crystal  space group  case  theory  calculated Kane energy at the minimum direct band gap [eV]
Sr2Bi3RuO12  C2  gap: HSE06, wavelength: 589, thickness: 500  r²SCAN  0.00
Cs3PdO2  No. 136  gap: HSE06, wavelength: 589, thickness: 500  r²SCAN  0.00
LiBe4In4Al5Si6N20  No. 7  gap: HSE06, wavelength: 589, thickness: 500  r²SCAN  0.18
G-La2Si2O7  P21/c  gap: HSE06, wavelength: 265, thickness: 500  r²SCAN  0.00
Cs5GeO3(NH)(NH2)  No. 1  gap: HSE06, wavelength: 589, thickness: 500  r²SCAN  0.18